Calculations on SrCaCuN [Cmcm] with DFT-HSE06 yield a volume of 21.7 A^3/atom.

With DFT-PBEsol, we obtain for CdSn3Se4 [P4/mmm] a volume of 25.4 A^3/atom.

Calculations on Ca4CuNi3Si8 [C2/m] with DFT-r2SCAN yield a volume of 17.5 A^3/atom.

Calculations on CoNi3Au2Cu2N2 [Fmmm] with DFT-r2SCAN yield a volume of 11.3 A^3/atom.